Task: estimate the HSE06+D3 result for a free-standing 2D crystal of LaFI2.
Answer: conduction band minimum below the vacuum level 3.33 eV

Task: estimate the r2SCAN+D3(BJ) result for a free-standing 2D crystal of BSe (two layers, parallel, Se over Se).
Answer: conduction band minimum below the vacuum level 2.95 eV

Task: estimate the rev-vdW-DF2 result for a free-standing 2D crystal of SnMgSi2O6 (two layers, parallel, Sn over Si) (remark: doubtful).
Answer: conduction band minimum below the vacuum level 1.58 eV

Task: estimate the HSE12s result for a sheet of ZnSnO3 (two layers, parallel, O over Zn) (remark: doubtful).
Answer: conduction band minimum below the vacuum level 5.69 eV